Computed values

| formula | symmetry | theory | effective mass of electrons [m₀] |
|---|---|---|---|
| W2MoTe6 | #187 | r2SCAN+rVV10 | 0.71 |
| Cs2RbTlF4 | #10 | r2SCAN | 0.66 |
| CuMgGe2O6 | #15 | r2SCAN | 6.80 |
| Ba2AgTaO6 | Fm-3m | r2SCAN | 1.20 |
| Na2TeO4 | #60 | r2SCAN | 0.53 |
| CrV2Cl6 | #2 | r2SCAN+U+rVV10 | 16.00 |
| BaYF5 | #11 | r2SCAN | 0.69 |
| C8H3NOS2 | #14 | r2SCAN+rVV10 | 5.40 |
| RbAgInF6 | #5 | r2SCAN | 27.00 |
| Mn3Fe2O8 | #12 | r2SCAN+U | 1.50 |
| InCrCl4 | C2/c | r2SCAN+U+rVV10 | 2.40 |
| filled skutterudite UFe4P12 | - | r2SCAN | 11.00 |
| C10H16Cl2N4 | #15 | r2SCAN+rVV10 | 6.70 |
| KNaV2O6 | #15 | r2SCAN | 15.00 |
| BaWF7 | #11 | r2SCAN+U | 7.50 |
| CaSiN2 | Pna21 | r2SCAN | 2.30 |